Simulation summary

Formula & System & Method & Remark & Adsorption energy for molecular (undissociated) adsorption, negative if favorable [eV] \\
\hline
clean TiN(100) surface & tris(acetylacetonato)iridium adsorbed, 1.78 nm² cell & RPBE//r2SCAN+rVV10 & not checked against measurements; the adsorbed molecule has a nearly broken bond & 0.75 \\
amorphous HfO2 with 6.7 OH per nm² & (cyclopentadienyl)trimethoxohafnium adsorbed on a full inhibitor layer of butanethiol (bound by BuSH + OH* → C4H9S* + H2O; 3.3 per nm²), 1.19 nm² cell & optB88-vdW//r2SCAN+rVV10 & not checked against measurements; one patch of a glass that a learned potential made & -0.96 \\